Simulation summary

bond scission in adsorbed AlH₂(N(CH₃)₂) yielding the adsorbates AlH₂ and N(CH₃)₂ on the Mo(110) facet by harmonic transition-state theory on optB88-vdW//rev-vdW-DF2 (remark: the same calculation in rev-vdW-DF2 missed its lab check on barriers) -> lg(k_fwd/s⁻¹) at 200 °C 8.7, lg(k_fwd/s⁻¹) at 300 °C 9.5, lg(k_fwd/s⁻¹) at 400 °C 10.0, log10 of the reverse rate coefficient in s⁻¹ per surface site at 300 °C, for unit coverages of the reacting species 7.9, log10 γ at 300 °C, γ = reaction probability per gas-surface collision 0.0
reaction ScI* → Sc* + I* on Al/Sc-terminated Al3Sc(111) precovered with 13.8 Al per nm², 1.16 nm² cell by harmonic transition-state theory on rev-vdW-DF2 (remark: this method missed its lab check on clean surfaces' barriers; the saddle has no imaginary mode on a rigid slab) -> lg(k_fwd/s⁻¹) at 200 °C 0.8, lg(k_fwd/s⁻¹) at 300 °C 2.9, lg(k_fwd/s⁻¹) at 400 °C 4.3, log10 of the reverse rate coefficient in s⁻¹ per surface site at 300 °C, for unit coverages of the reacting species 12.1
CHCHO* → CHCO* + H* on W(110) by harmonic transition-state theory on optB88-vdW//rev-vdW-DF2 (remark: the same calculation in rev-vdW-DF2 missed its lab check on barriers) -> lg(k_fwd/s⁻¹) at 200 °C 7.5, lg(k_fwd/s⁻¹) at 300 °C 8.5, lg(k_fwd/s⁻¹) at 400 °C 9.2, log10 of the reverse rate coefficient in s⁻¹ per surface site at 300 °C, for unit coverages of the reacting species 2.7
reaction Ru(chd)(CO)2* → Ru(chd)(CO)* + CO* on Ru(10-11), chd: 1,3-cyclohexadiene by harmonic transition-state theory on optB88-vdW//rev-vdW-DF2 (remark: the same calculation in rev-vdW-DF2 missed its lab check on barriers; no saddle was found on the path) -> lg(k_fwd/s⁻¹) at 200 °C 12.9, lg(k_fwd/s⁻¹) at 300 °C 13.1, lg(k_fwd/s⁻¹) at 400 °C 13.1, log10 of the reverse rate coefficient in s⁻¹ per surface site at 300 °C, for unit coverages of the reacting species 7.4
the reaction PF3* → PF2* + F* on Ir(111) by harmonic transition-state theory on r2SCAN+rVV10//rev-vdW-DF2 (remark: the same calculation in rev-vdW-DF2 missed its lab check on barriers) -> lg(k_fwd/s⁻¹) at 200 °C -2.4, lg(k_fwd/s⁻¹) at 300 °C 0.2, lg(k_fwd/s⁻¹) at 400 °C 2.1, log10 of the reverse rate coefficient in s⁻¹ per surface site at 300 °C, for unit coverages of the reacting species 5.1, log10 γ at 300 °C, γ = reaction probability per gas-surface collision 0.0
the reaction CH2N* → HCN* + H* on Cu(111) by harmonic transition-state theory on optB88-vdW//rev-vdW-DF2 (remark: the same calculation in rev-vdW-DF2 missed its lab check on barriers) -> lg(k_fwd/s⁻¹) at 200 °C 2.3, lg(k_fwd/s⁻¹) at 300 °C 4.3, lg(k_fwd/s⁻¹) at 400 °C 5.8, log10 of the reverse rate coefficient in s⁻¹ per surface site at 300 °C, for unit coverages of the reacting species 7.2
CHCHCHC(C)C* fragmentation step giving CHCHCH* + CCC* on a NiSi(111) slab with an Ni/Si mixed termination by harmonic transition-state theory on optB88-vdW//rev-vdW-DF2 (remark: the same calculation in rev-vdW-DF2 missed its lab check on barriers) -> lg(k_fwd/s⁻¹) at 200 °C 4.6, lg(k_fwd/s⁻¹) at 300 °C 6.1, lg(k_fwd/s⁻¹) at 400 °C 7.2, log10 of the reverse rate coefficient in s⁻¹ per surface site at 300 °C, for unit coverages of the reacting species 0.7
Al(CH₃CH(CH₂)CH₃)2Br(ad) → Al(CH₃CH(CH₂)CH₃)2(ad) + Br(ad) on Al₃Ta(110) (Al-terminated) by harmonic transition-state theory on rev-vdW-DF2 (remark: this method missed its lab check on barriers) -> lg(k_fwd/s⁻¹) at 200 °C 10.1, lg(k_fwd/s⁻¹) at 300 °C 10.6, lg(k_fwd/s⁻¹) at 400 °C 10.9, log10 of the reverse rate coefficient in s⁻¹ per surface site at 300 °C, for unit coverages of the reacting species 11.4, log10 γ at 300 °C, γ = reaction probability per gas-surface collision 0.0
the reaction SiCl2N(CH3)2* → SiClN(CH3)2* + Cl* on Ru/Si-terminated CsCl-type RuSi(110) by harmonic transition-state theory on optB88-vdW//rev-vdW-DF2 (remark: the same calculation in rev-vdW-DF2 missed its lab check on barriers) -> lg(k_fwd/s⁻¹) at 200 °C 7.7, lg(k_fwd/s⁻¹) at 300 °C 8.7, lg(k_fwd/s⁻¹) at 400 °C 9.4, log10 of the reverse rate coefficient in s⁻¹ per surface site at 300 °C, for unit coverages of the reacting species 9.9
MeC(NMe)2* + CH₃OH* → MeC(NMe)(NHMe)* + CH₃O* on Ni(111), HMe-amd: N,N'-dimethylacetamidine, Me-amd: N,N'-dimethylacetamidinate by harmonic transition-state theory on optB88-vdW//rev-vdW-DF2 (remark: the same calculation in rev-vdW-DF2 missed its lab check on barriers) -> 200 °C forward rate constant per site at unit coverages, log10(k/s⁻¹) 10.0, 300 °C forward rate constant per site at unit coverages, log10(k/s⁻¹) 10.1, 400 °C forward rate constant per site at unit coverages, log10(k/s⁻¹) 10.2, log10 of the reverse rate coefficient in s⁻¹ per surface site at 300 °C, for unit coverages of the reacting species 10.2
the reaction Al(C2H5)2* → Al(C2H5)* + C2H5* on Al/Ir-terminated IrAl(110) by harmonic transition-state theory on r2SCAN+rVV10//rev-vdW-DF2 (remark: the same calculation in rev-vdW-DF2 missed its lab check on barriers) -> lg(k_fwd/s⁻¹) at 200 °C 8.4, lg(k_fwd/s⁻¹) at 300 °C 9.2, lg(k_fwd/s⁻¹) at 400 °C 9.8, log10 of the reverse rate coefficient in s⁻¹ per surface site at 300 °C, for unit coverages of the reacting species 5.4
CH₂C(CH)O(a) → CH₂CCH(a) + O(a) on the Si-terminated (111) face of NiSi₂ by harmonic transition-state theory on RPBE//rev-vdW-DF2 -> lg(k_fwd/s⁻¹) at 200 °C 2.8, lg(k_fwd/s⁻¹) at 300 °C 4.7, lg(k_fwd/s⁻¹) at 400 °C 6.1, log10 of the reverse rate coefficient in s⁻¹ per surface site at 300 °C, for unit coverages of the reacting species 6.5
reaction Rh(acac)(CO)2* + H* → Rh(CO)2* + Hacac* on Rh(111) precovered with 10.2 H per nm², 1.57 nm² cell, Hacac: acetylacetone (enol), acac: acetylacetonate by harmonic transition-state theory on rev-vdW-DF2 (remark: this method missed its lab check on clean surfaces' barriers; the barrier may be too low, as DFT didn't follow the whole path; DFT didn't follow the whole path; may be too fast, as any rise to the separated fragments isn't counted) -> 200 °C forward rate constant per site at unit coverages, log10(k/s⁻¹) -6.1, 300 °C forward rate constant per site at unit coverages, log10(k/s⁻¹) -2.7, 400 °C forward rate constant per site at unit coverages, log10(k/s⁻¹) -0.4
splitting of surface-bound Al(N(CH₃)₂)F into adsorbed Al(N(CH₃)₂) and one fluorine adatom on an Al₃Ti(110) slab terminated by aluminum by harmonic transition-state theory on rev-vdW-DF2 (remark: this method missed its lab check on barriers) -> lg(k_fwd/s⁻¹) at 200 °C 2.0, lg(k_fwd/s⁻¹) at 300 °C 3.9, lg(k_fwd/s⁻¹) at 400 °C 5.2, log10 of the reverse rate coefficient in s⁻¹ per surface site at 300 °C, for unit coverages of the reacting species 12.0
loss of one H atom from adsorbed CH₃CH to the surface, forming CH₂CH* and H*, on Al-terminated CuAl₂(001) (θ phase) by harmonic transition-state theory on RPBE//rev-vdW-DF2 -> lg(k_fwd/s⁻¹) at 200 °C -2.8, lg(k_fwd/s⁻¹) at 300 °C -0.2, lg(k_fwd/s⁻¹) at 400 °C 1.7, log10 of the reverse rate coefficient in s⁻¹ per surface site at 300 °C, for unit coverages of the reacting species 1.7
Br atom transfer from adsorbed SiH₂Br to the Si-terminated (112) surface of tetragonal MoSi₂, leaving SiH₂* by harmonic transition-state theory on r2SCAN+rVV10//rev-vdW-DF2 (remark: the same calculation in rev-vdW-DF2 missed its lab check on barriers) -> lg(k_fwd/s⁻¹) at 200 °C 6.7, lg(k_fwd/s⁻¹) at 300 °C 7.7, lg(k_fwd/s⁻¹) at 400 °C 8.4, log10 of the reverse rate coefficient in s⁻¹ per surface site at 300 °C, for unit coverages of the reacting species 2.7